r2SCAN molecular dynamics predicts that the recoil ejection of SiCl from the surface of bare p(2×2) buckled-dimer (100) surface of silicon modified by adding 5.1 chlorine atoms per square nanometer (SiCl group with 3 Si–Si bonds to the solid and its Si at 1.94 Å below the outermost atom, launched as a whole with 9.406 eV along the outward normal, 1.18 nm² surface cell, T = 0 K, single trajectory) has a normal kinetic energy of SiCl at 9.77 fs of 8.44 eV, a normal kinetic energy of SiCl at 20.33 fs of 6.35 eV, a normal kinetic energy of SiCl at 34.08 fs of 3.98 eV, a normal kinetic energy of SiCl at 48.19 fs of 2.84 eV, a normal kinetic energy of SiCl at 69.14 fs of 1.91 eV and a normal kinetic energy of SiCl at 91.56 fs of 1.26 eV.